Crystal; Symmetry; System; Theory; Remark; Result
amorphous In-Ga-Zn oxide (In:Ga:Zn = 2:1:1); -; "O atom (bonded to 4 In; 3.60 Å from the defect) at interstitial H (charge +1; as a hydroxyl; nearest metals Zn at 2.5 Å, In at 2.7 Å, In at 2.8 Å, In at 3.2 Å and In at 3.2 Å)"; HSE06 on r²SCAN geometries; "such values missed their lab check; a learned potential made the glass"; nuclear quadrupole coupling constant C_Q of ¹⁷O -2.33 MHz
PdSi; Pnma, #62; Pd_Si-V_Si pair; r²SCAN; this method missed its lab check on diffusion in compounds; defect formation energy (effective), E_f^eff, for the on-stoichiometry crystal at 300 °C 2.65 eV
alpha-quartz SiO2; P3221; F on O's site next to interstitial F, charge -1, spin 1/2, about C1 symmetry, nucleus: O with 2 Si at 1.61 to 1.65 Å, 1.65 Å from the atom with the most spin; r²SCAN on HSE06 geometries; this charge is never the stable one; "electric quadrupole interaction constant eQV_zz/h of O-17 -5.48 MHz; Voronoi atomic spin population ρ 0.027 electrons"
fluorinated wurtzite ZnO (10-10) surface with an F coverage of 11.9 nm⁻²; -; ligand transfer F* + HBr → Br* + HF, which hands Br to a top Zn atom (originally bonded to 4 F and 1 O), 1.34 nm² surface cell; r²SCAN+rVV10; "the saddle covers only a later part of the step; the surface is metastable, as it has a lower form"; "TS Bader partial charge on the reacting Zn atom 1.43 e; TS Bader partial charge on the reacting F atom -0.76 e; TS Bader partial charge on the reacting H atom 0.70 e; TS Bader partial charge on the reacting Br atom -0.59 e"
Ba-doped polar orthorhombic Hf0.5Zr0.5O2 (Pca2₁) with Ba on 3.12% of cation sites and charge-compensating vacancies on 1.56% of O sites; -; biaxially strained (+1%) (111) film, one Zr16Hf15BaO63 special quasi-random supercell, monodomain state, direction 1 the long axis and direction 3 the polar axis, with P measured from fluorite; GGA-PBEsol; not checked against measurements; "elastic constant C11 329 GPa; elastic constant C22 346 GPa; elastic constant C33 349 GPa; elastic constant C23 113 GPa; elastic constant C13 98 GPa; elastic constant C12 122 GPa"
one W atom on free-standing graphene with a single C vacancy whose 3 rim atoms are replaced by N; -; -; RPBE on r²SCAN+rVV10 geometries; the same calculation in r2SCAN+rVV10 missed its lab check; "energy at the top of the pass-through barrier, relative to the atom far from the sheet -2.28 eV; transition-state energy for passing through the sheet, relative to an adatom on the pristine sheet -2.22 eV"
amorphous InGaZnO4 of low density (5.24 g/cm³); -; "In atom (bonded to 5 O; 3.70 Å from the defect) at interstitial H (charge -1; as H on metal; nearest metals In at 1.8 Å, Zn at 2.7 Å, Zn at 2.7 Å, Ga at 2.9 Å and Ga at 3.3 Å)"; HSE06 on r²SCAN geometries; "such values missed their lab check, which had only other elements; a learned potential made the glass; usually not the lowest form at this charge"; ¹¹⁵In C_Q 186 MHz
diamond cubic Si; Fd-3m; interstitial vanadium (V, which isn't a vacancy), charge 0, spin 5/2, about Td symmetry, nucleus: Si with 4 Si at 2.35 to 2.36 Å, 4.51 Å from the atom with the most spin, mean of 12 alike; HSE; "the ground state is unsure; the isotropic part lacks core polarization"; "²⁹Si A-tensor principal component of least magnitude -4.09 MHz; ²⁹Si principal hyperfine coupling constant (intermediate in magnitude) -4.09 MHz; ²⁹Si HF tensor principal value Aii (largest in magnitude) -4.31 MHz"
Ag; Fm-3m, #225; Pd substituting for Ag at an intrinsic stacking fault (ISF) on (111); r²SCAN (VASP); not checked against measurements; "ΔE_seg (site adjacent to the fault plane, nearest position, negative = segregation favored) 0.020 eV; segregation energy at the lowest-energy site near the fault (negative = bound) -0.001 eV"
gas-phase dissociation Zn(OH)(iPr-amd)⁺ → Zn(OH) + iPr-amd⁺ (rearranged); -; iPr-amd: N,N'-diisopropylacetamidinato; ωB97M-V//ωB97X-D3(BJ); not checked against measurements; dissociation energy at 0 K 1.82 eV
individual Nb atom on the (110) surface of Mo; -; -; transition-state theory on RPBE with r²SCAN+rVV10's prefactor; the same calculation in r2SCAN+rVV10 missed its lab check on barriers; "single-path hopping rate in the most favorable direction at 25 °C 80000 s⁻¹; single-path hopping rate in the most favorable direction at 100 °C 2.4e+06 s⁻¹; single-path hopping rate in the most favorable direction at 250 °C 1.1e+08 s⁻¹; single-path hopping rate in the most favorable direction at 400 °C 9.6e+08 s⁻¹"
polar orthorhombic (Pca21) HfO2 with Ta on 6.25% of the cation sites and N on 3.12% of the anion sites; -; stress-free, one quasi-random Hf30Ta2O62N2 cell; r²SCAN; not checked against measurements; "a-axis lattice parameter 5.246 Å; lattice constant b 5.020 Å; c 5.057 Å"
β-Si3N4(0001) (6.0 NH2/nm², 6.0 NH/nm²) after Cl substitution of 4.0 NH2/nm²; -; 1.50 nm² surface cell; HSE06//r²SCAN+rVV10; -; "HOMO level of the slab's upper half relative to vacuum -6.45 eV; conduction band edge of the slab's upper half on the absolute (vacuum) scale -0.82 eV"
BaAu2In2; Pnma; r2SCAN structure, axes b < a < c; HSE; -; G/A (ballistic) across (111) 0.447 ×10¹⁵ S/m²
SnF2Cl⁻ formation by electron attachment to gas-phase SnF3Cl with loss of a neutral fluorine atom; -; -; PBE0-D3(BJ)//ωB97X-D3(BJ); not checked against measurements; Eth (thermochemical, 0 K) 0.39 eV
amorphous HfO2 with 6.7 OH per nm²; -; "reaction C5H7O2* + H2O → Hacac + OH* at a full inhibitor layer of acetylacetone (enol) (bound by Hacac + OH* → C5H7O2* + H2O; 3.3 per nm²), 1.19 nm² cell"; ωB97M-V//r²SCAN+rVV10; "r2SCAN+rVV10 missed its lab check on layers' densities and losses; one patch of a glass that a learned potential made"; overall reaction energy, separated reactants to separated products 1.00 eV
substitutional NO on the S site in a freestanding 2H-MoS2 monolayer; -; -; HSE; the same atoms are lower as another defect; "preferred charge state when the Fermi level lies at the middle of the band gap 0.00 e; highest stable charge state 0.00 e; most negative stable charge state -1 e"
SiBrI adsorbed on the ScSi (010) face terminated by scandium and silicon (c axis shortest, b axis longest); -; -; rev-vdW-DF2; some starts fell apart, so it may be short-lived; "adsorbate net charge from Bader charge analysis -1.21 e; ΔWF on adsorption, 1.16 nm² per adsorbate 1.37 eV; highest harmonic vibrational frequency of the adsorbate 312 cm-1"
pair of neutral Rh and Cd atoms in vacuum; -; lowest electronic state identified; scalar-relativistic r²SCAN; -; "HOMO eigenvalue at an interatomic distance of 0.35 Å -3.94 eV; HOMO eigenvalue at an interatomic distance of 0.4 Å -4.96 eV; HOMO eigenvalue at an interatomic distance of 0.45 Å -4.13 eV; HOMO eigenvalue at an interatomic distance of 0.5 Å -5.56 eV; HOMO eigenvalue at an interatomic distance of 0.6 Å -5.03 eV; HOMO eigenvalue at an interatomic distance of 0.7 Å -5.39 eV"
HfO2 in the tetragonal P42/nmc structure with Al replacing 12.5% of the cations and F replacing 6.25% of the anions; -; σ = 0, single SQS configuration, Hf28Al4O60F4; r²SCAN+rVV10; the tetragonal cell is distorted, and is tetragonal only on average; unit-cell volume per cation site 32.70 Å3
bixbyite In2O3; -; interstitial O (O_i), charge +1, spin 1/2, about C1 symmetry, nucleus: O with 1 O at 1.32 Å and 2 In at 2.20 to 2.27 Å, 1.32 Å from the atom with the most spin; HSE; -; "¹⁷O principal hyperfine coupling constant (smallest in magnitude) 33.6 MHz; principal component of A(¹⁷O) with the second-largest magnitude 37.5 MHz; largest-magnitude principal value of the ¹⁷O hyperfine tensor -177 MHz; core correction A1c to the ¹⁷O Fermi-contact hyperfine coupling 57.2 MHz"
amorphous In-Ga-Zn-O (In:Ga:Zn = 4:2:3); -; "In atom (bonded to 5 O; 3.84 Å from the defect) at an O vacancy holding one H (charge +1; as H on metal; the missing O was bonded to 3 In and 1 Zn; nearest metals In at 1.9 Å, Zn at 2.0 Å, In at 2.5 Å, In at 3.1 Å and Zn at 3.5 Å)"; LAK on r²SCAN geometries; "such values missed their lab check, which had only other elements; a learned potential made the glass"; ¹¹⁵In C_Q 264 MHz
amorphous In-Ga-Zn-O (In:Ga:Zn = 1:1:4); -; "O atom (bonded to 1 In and 3 Zn; 3.32 Å from the defect) at interstitial H (charge -1; as a hydroxyl; nearest metals Zn at 2.3 Å, In at 2.6 Å, Ga at 2.7 Å, In at 2.8 Å and Ga at 2.8 Å)"; r²SCAN; "not checked against measurements; a learned potential made the glass; it may ionize in a larger cell; metals trap two of the electrons, and in HSE06 such forms are almost never as stable as charge +1; without the cell's charged background, about 0.2 eV higher per unit of positive charge; with the core hole its sign may differ"; "ΔEB(O 1s, initial state) with respect to the pristine-film O average -0.21 eV; defect-induced initial-state shift in the O 1s binding energy of the same atom -0.12 eV"
amorphous Ga-Zn oxide (Ga:Zn = 1:1); -; "Ga atom (neighbours O at 1.86, 1.87, 1.91 and 2.01 Å; nearest metal Zn at 2.91 Å; 5.91 Å from the defect) at an O vacancy holding one H (charge 0; as H on metal; the missing O was bonded to 2 Ga and 1 Zn; nearest metals Ga at 1.8 Å, Zn at 2.0 Å, Ga at 2.9 Å, Zn at 3.0 Å and Zn at 3.1 Å)"; HSE06 on r²SCAN geometries; "not checked against measurements; a learned potential made the glass; this method's Ga and In couplings were 30 to 70% too small in two measured radicals; the isotropic part lacks core polarization; this form is never the stable one in HSE06"; "Ga-69 isotropic HFCC 51.8 MHz; ⁶⁹Ga principal hyperfine coupling (smallest in magnitude) 49.4 MHz; ⁶⁹Ga HFC tensor principal value of intermediate magnitude 49.4 MHz; ⁶⁹Ga hyperfine principal value (largest in magnitude) 56.6 MHz"